Within r²SCAN, a neutral gallium vacancy in ordered In$_{0.6}$Ga$_{0.4}$N (Imm2) (30-atom simulation cell) is found to have a total magnetic moment per cell of 3 μ_B.

A slab cut parallel to the (11$\bar{2}$0) plane of YScAu$_{2}$Ga$_{2}$ (approximately 9 Å thick, with Ag on the outermost Au sites) was studied in PBEsol, where its DOS near E$_{F}$ (about ±0.2 eV) equals 0.595 states/eV per atom.